SnNi₂Zr (#194) by HSEsol => calculated energy band gap 0.00 eV [experiment: SnNi2Zr (Heusler, Fm-3m): band gap = 0 eV (a metal, no gap)]